Sn3S5Te (P31m); r2SCAN+rVV10; formation energy from the elements: -0.50 eV per atom
B7NAs6 (R3); PET-OMat-S+D3(BJ) (machine-learned potential); formation energy from the elements: -0.02 eV per atom
HfTaB4 (P6/mmm); DFT-PBEsol; formation energy from the elements: -0.91 eV per atom
Sr4As (Pm-3m); LAK; formation energy from the elements: -0.51 eV per atom
MgCdZn4Se2Te4 (C222); DFT-PBEsol; formation energy from the elements: -0.52 eV per atom
BaCu2Sn2 (C2/m); PET-MAD-S 1.6 (machine-learned potential); formation energy from the elements: -0.40 eV per atom
Ca4Pt (Pm-3m); SCAN+rVV10; formation energy from the elements: -0.51 eV per atom
Nb2Ge (P-62m); DFT (LDA) (remark: doubtful: it includes the strain energy of another functional's geometry); formation energy from the elements: -0.38 eV per atom
HfZrTa2Si2 (Cm); DFT-r2SCAN; formation energy from the elements: -0.68 eV per atom
ZrPdCuSn (F-43m); r2SCAN+SOC; formation energy from the elements: -0.49 eV per atom
GaBr2I (C2/m); PET-OMAD-S+D3(BJ) (machine-learned potential); formation energy from the elements: -0.94 eV per atom
MgZnSSe (Cc); PBEsol+D3(BJ) (remark: doubtful: it includes the strain energy of another functional's geometry); formation energy from the elements: -1.02 eV per atom
SnSiS2Se2 (C2); PET-OMat-S (machine-learned potential); formation energy from the elements: -0.44 eV per atom
La2S2Te (P-3m1); optB88-vdW; formation energy from the elements: -2.21 eV per atom
Ni2CuAl3 (Cmmm); MACE-MPA-0 (machine-learned potential); formation energy from the elements: -0.51 eV per atom
Sr2Ni3AuZn4 (Amm2); MACE-MPA-0 (machine-learned potential); formation energy from the elements: -0.26 eV per atom
CoPt5 (P4/mmm); r2SCAN+rVV10; formation energy from the elements: -0.07 eV per atom
In5P2Bi3 (I-4m2); MACE-MPA-0 (machine-learned potential); formation energy from the elements: -0.03 eV per atom
LaNiAs (P6_3/mmc); DFT (LDA); formation energy from the elements: -1.11 eV per atom
In3GaSbAs3 (Amm2); DFT-PBEsol; formation energy from the elements: -0.17 eV per atom
Hf2S3Te (P3m1); r2SCAN+rVV10; formation energy from the elements: -1.64 eV per atom
TaNbSb2 (Pmm2); DFT-HSE06; formation energy from the elements: -0.19 eV per atom
HfZrTiSe6 (P312); optB88-vdW; formation energy from the elements: -1.36 eV per atom
In2GaAlP4 (Amm2); DFT-PBEsol; formation energy from the elements: -0.33 eV per atom